BaCo2Sn2 (I4/mmm, no. 139), on the lattice of BaIr2Sn2
functional: vdW-DF-cx
net magnetic moment μ: 0.10 μ_B/atom

LiFeI4 (I-4, no. 82)
functional: DFT (PBEsol)
remark: not the ground state
net magnetic moment μ: 0.83 μ_B/atom

BaRhCoP2 (I-4m2, no. 119), on the lattice of BaRhCoAs2
functional: HSE06 hybrid DFT
net magnetic moment μ: 0.23 μ_B/atom

La2Cr2O3Se2 (I4/mmm, no. 139), on the lattice of La2Cr2O3S2
functional: HSE06 hybrid DFT
net magnetic moment μ: 0.89 μ_B/atom

Mn3CoSn8 (P422, no. 89)
functional: BEEF-vdW
net magnetic moment μ: 0.20 μ_B/atom

MnNi3Ga2 (P-3m1, no. 164)
functional: WC
net magnetic moment μ: 0.66 μ_B/atom

Gd2BiO2 (I4/mmm), +2% biaxial strain in the (001) plane
functional: HSE06 hybrid DFT
net magnetic moment μ: 2.80 μ_B/atom

NiSnO3 (R-3, no. 148), -2.25% uniaxial strain along [11-20]
functional: B3LYP
net magnetic moment μ: 0.40 μ_B/atom